With DFT-HSE06, we obtain for a (010)-oriented surface of monoclinic calcium phosphide (CaP4) (P21/c, no. 14) (10.3 Å thick layer) a nearest-neighbor distance averaged over all atoms of 2.271 Å, an extent of the slab's atomic coordinates along the surface normal of 8.585 Å and a minimum interatomic distance of 2.006 Å.